Calculated properties

LaYRe4Si2C2 [Amm2, #38] | PET-OMat-S (machine-learned potential) (remark: doubtful: the cell and its end members may not have kept one structure) | enthalpy of mixing ΔH_mix from the Cmcm end members YRe2SiC and LaRe2SiC: -0.454 meV atom⁻¹